Simulation summary

We ran HSE06 on r²SCAN+rVV10 geometries on a vacuum-separated HfO2 (101) slab containing 4 cation planes and constructed from the non-centrosymmetric orthorhombic structure (space group Pca2_1) (polarized along c, with F⁻ adsorbates on the positive surface and fluorine substituted for oxygen on the negative, each at a coverage of 1 per 36 Å²) (remark: not checked against measurements; the k-mesh can miss a band edge) and found that its surface ionization energy at the positive end of the polarization is 7.60 eV, its ionization energy of the negative polar surface is 8.30 eV, its electron affinity of the positive polar surface is 2.32 eV, its electron affinity of the negative polar surface is 3.03 eV and its calculated band gap (counting any surface states) is 5.28 eV.
When a vacuum-separated ZrO2 (111) slab containing 5 cation planes and constructed from the non-centrosymmetric orthorhombic structure (space group Pca2_1) (c as the polar axis, uptake of 1 H2O per surface in a 46 Å² cell) is calculated with r²SCAN+rVV10 (remark: the same calculation in HSE06 missed its lab check; it may have no barrier to the lower form; sensitive to the arrangement of H; only metastable; the k-mesh can miss a band edge), the ionization energy from the bulk VBM at the positive polar surface is 6.46 eV and the IP (bulk VBM, P⁻ surface) is 8.01 eV.
We ran r²SCAN+rVV10 on a freestanding Hf0.5Zr0.5O2 membrane with (111) faces and 5 cation layers, derived from the monoclinic P21/c polymorph (alternate-plane Hf/Zr ordering, with in-plane lattice relaxation, areas of the bulk-truncated slab, bare surfaces) (remark: not checked against measurements; the k-mesh can miss a band edge) and found that its ionisation energy I (mean of top and bottom faces) is 7.20 eV, its electron affinity averaged over both surfaces is 2.88 eV and its calculated band gap (counting any surface states) is 4.31 eV.
When free-standing rs-MgO(110) (bulk space group Fm-3m, thickness of 10 cation layers) (2×2 slab, coverage of 2 HCl per 50 Å² on each face) is calculated with one-shot HSE06 on r²SCAN+rVV10 orbitals and geometries (remark: this method missed its lab check; sensitive to the arrangement of H; the k-mesh can miss a band edge), the bulk-referenced ionization potential (average of the two surfaces) is 8.76 eV.